Simulation summary

With r²SCAN+rVV10 with HSE06 band edges, we obtain for Fm-3m HoAs(100) on I41/amd ThCl4(001) (remark: this method failed a lab check: a barrier's change between two metals on one substrate; 4f levels left out) a barrier height Φ_Bn of 1.02 eV and a barrier height Φ_Bp of 4.06 eV.